- the reaction Ti(CH3)Cl3* + SiCl3* → Ti(CH3)Cl2* + SiCl4* on Si-terminated C54-TiSi2(111): rev-vdW-DF2 (remark: this method missed its lab check; only an estimate, as no saddle converged) transition-state energy relative to the separately adsorbed reactants 1.34 eV
- reaction SiCH3* → CH3* + Si* on Ru/Si-terminated CsCl-type RuSi(110): RPBE//rev-vdW-DF2 (remark: not checked against measurements) reaction energy at infinite separation of the adsorbed species 1.21 eV
- Sb-doped wurtzite GaN with Sb on 25% of cation sites, single-domain, fully relaxed Ga36Sb12N48 supercell, one special quasi-random structure: r²SCAN+rVV10 (remark: not checked against measurements) elastic stiffness C11 229 GPa, elastic stiffness C12 105 GPa, elastic stiffness C13 103 GPa, elastic stiffness C33 283 GPa, elastic stiffness C44 71 GPa
- Si, N_i, in the energetically most favorable arrangement on its migration route: HSE06 (remark: the same calculation in r2SCAN missed its lab check) relaxation volume ΔV_rel of the -1 charge state, Fermi energy at the valence band edge 10.1 Å^3, relaxation volume ΔV_rel of the -1 charge state, Fermi energy at the conduction band edge 13.0 Å^3